DFT (r2SCAN) gives Sc2SbO (Pmmn) an Im ε_inter at ħω = 0.5 eV of 16, an Im ε_inter at ħω = 0.75 eV of 10, an Im ε_inter at ħω = 1 eV of 10, an Im ε_inter at ħω = 1.25 eV of 10, an Im ε_inter at ħω = 1.5 eV of 11 and an Im ε_inter at ħω = 2 eV of 8.8.

DFT (r2SCAN) predicts that ordered SrCu2In0.5Ga1.5 (P-4m2, no. 115) has an Im ε_inter at ħω = 0.5 eV of 78, an Im ε_inter at ħω = 0.75 eV of 37, an Im ε_inter at ħω = 1 eV of 32, an Im ε_inter at ħω = 1.25 eV of 27, an Im ε_inter at ħω = 1.5 eV of 24 and an Im ε_inter at ħω = 2 eV of 14.

DFT (r2SCAN) gives Ti2ZnSn (I4/mmm, no. 139) an Im ε_inter at ħω = 0.5 eV of 43, an Im ε_inter at ħω = 0.75 eV of 23, an Im ε_inter at ħω = 1 eV of 19, an Im ε_inter at ħω = 1.25 eV of 21, an Im ε_inter at ħω = 1.5 eV of 21 and an Im ε_inter at ħω = 2 eV of 18.

DFT (r2SCAN) predicts that ordered Mg2RhSn0.5Si0.5 (P-6m2, no. 187) has an Im ε_inter at ħω = 0.5 eV of 29, an Im ε_inter at ħω = 0.75 eV of 17, an Im ε_inter at ħω = 1 eV of 18, an Im ε_inter at ħω = 1.25 eV of 14, an Im ε_inter at ħω = 1.5 eV of 13 and an Im ε_inter at ħω = 2 eV of 15.

DFT (r2SCAN) gives BaMg3Ir (Pm-3m, no. 221) an Im ε_inter at ħω = 0.5 eV of 7.3, an Im ε_inter at ħω = 0.75 eV of 4.6, an Im ε_inter at ħω = 1 eV of 3.5, an Im ε_inter at ħω = 1.25 eV of 3.1, an Im ε_inter at ħω = 1.5 eV of 3.0 and an Im ε_inter at ħω = 2 eV of 11.

DFT (r2SCAN) gives Sr2Pt5Cu5 (Pmmm, no. 47) an Im ε_inter at ħω = 3 eV of 12 and an Im ε_inter at ħω = 5 eV of 4.5.

DFT (r2SCAN) gives Cu12Zn3Ge (P4/mmm) an Im ε_inter at ħω = 3 eV of 7.9 and an Im ε_inter at ħω = 5 eV of 6.2.

DFT (r2SCAN) gives Sc4RuIr3 (I4/mmm, no. 139) an Im ε_inter at ħω = 3 eV of 9.1 and an Im ε_inter at ħω = 5 eV of 18.

DFT (r2SCAN) predicts that PrRuSi2 (P21/m, no. 11) has an Im ε_inter at ħω = 0.5 eV of 34, an Im ε_inter at ħω = 0.75 eV of 29, an Im ε_inter at ħω = 1 eV of 17, an Im ε_inter at ħω = 1.25 eV of 17, an Im ε_inter at ħω = 1.5 eV of 16 and an Im ε_inter at ħω = 2 eV of 14.

DFT (r2SCAN) gives MgZr6Zn23 (Fm-3m, no. 225) an Im ε_inter at ħω = 3 eV of 17 and an Im ε_inter at ħω = 5 eV of 11.

DFT (r2SCAN) predicts that ordered LaMg0.5Zn2.5 (Cmcm, no. 63) has an Im ε_inter at ħω = 0.5 eV of 104, an Im ε_inter at ħω = 0.75 eV of 62, an Im ε_inter at ħω = 1 eV of 42, an Im ε_inter at ħω = 1.25 eV of 33, an Im ε_inter at ħω = 1.5 eV of 23 and an Im ε_inter at ħω = 2 eV of 19.

DFT (r2SCAN) gives LaPd8 (I4/mmm, no. 139) an Im ε_inter at ħω = 0.5 eV of 54, an Im ε_inter at ħω = 0.75 eV of 52, an Im ε_inter at ħω = 1 eV of 42, an Im ε_inter at ħω = 1.25 eV of 33, an Im ε_inter at ħω = 1.5 eV of 25 and an Im ε_inter at ħω = 2 eV of 18.

DFT (r2SCAN) gives HfNiIr (P63/mmc, no. 194) an Im ε_inter at ħω = 0.5 eV of 45, an Im ε_inter at ħω = 0.75 eV of 30, an Im ε_inter at ħω = 1 eV of 16, an Im ε_inter at ħω = 1.25 eV of 17, an Im ε_inter at ħω = 1.5 eV of 20 and an Im ε_inter at ħω = 2 eV of 20.

DFT (r2SCAN) predicts that YbNiGa4 (Cmcm, no. 63) has an Im ε_inter at ħω = 0.5 eV of 85, an Im ε_inter at ħω = 0.75 eV of 74, an Im ε_inter at ħω = 1 eV of 52, an Im ε_inter at ħω = 1.25 eV of 40, an Im ε_inter at ħω = 1.5 eV of 36 and an Im ε_inter at ħω = 2 eV of 26.

DFT (r2SCAN) predicts that Al3Si (Pm-3m) has an Im ε_inter at ħω = 3 eV of 8.8 and an Im ε_inter at ħω = 5 eV of 1.9.

DFT (r2SCAN) gives BaRhIn6 (P4/mmm, no. 123) an Im ε_inter at ħω = 0.5 eV of 60, an Im ε_inter at ħω = 0.75 eV of 46, an Im ε_inter at ħω = 1 eV of 28, an Im ε_inter at ħω = 1.25 eV of 24, an Im ε_inter at ħω = 1.5 eV of 20 and an Im ε_inter at ħω = 2 eV of 20.